Simulation summary

Ba4I5Cl3 (Pm) by PET-OMAD-S (machine-learned potential) => cell volume per atom 37 Å³ per atom
Bi4Sb4SeSTe10 (P1) by PBEsol+D3(BJ) => ΔE_f -0.2 eV per atom
molybdenum diselenide, atomically thin sheet by SCAN => calculated max. energy gap near E_F 1.520 eV, calculated E_gap (HOMO-LUMO) 1.520 eV
Ga3As2PO12 (C2) by DFT-PBEsol => bulk modulus B_0 35 GPa
W2MoSi6 (Fmmm), (001) slab, film 6.8 angstroms in thickness by revPBE (remark: doubtful: it includes the strain energy of another functional's geometry) => surface formation energy 2.2 J/m^2
β-silicon nitride, (0001) slab, film 7.3 angstroms in thickness by DFT-PBE => IP 5.8 eV
Pt3PO4F3 (R3) by DFT-HSE06 => calculated max. energy gap near E_F 2.256 eV, calculated E_gap (HOMO-LUMO) 2.256 eV
TaMoSSe3 (P3m1), neutral antisite S on the Se sublattice (site 1 of 3), 24-atom cell, chemical potentials of the pure elements by PBE+D3(BJ) => formation energy E_f -0.6 eV
zinc-blende SiGe (F-43m), (110) surface, 3.9 Å film, hydrogen-capped by DFT-PBE => IP 5.0 eV
indium bismuthide (P4/nmm), (100) slab, film 4.9 angstroms in thickness by DFT-PBE (remark: doubtful) => DOS within ~0.2 eV of E_F 0.228 states/eV per atom
polar orthorhombic zirconium dioxide, (100) slab, film 7.9 angstroms in thickness by DFT-PBEsol => geometric slab thickness excluding atomic radii 7.169 Å
BaSrSi4 (P-3m1), Ni incorporated on the Si sublattice (site 1 of 2), 1 in every 16 substituted by DFT-PBE => DOS within ~0.4 eV of E_F 0.382 states/eV per atom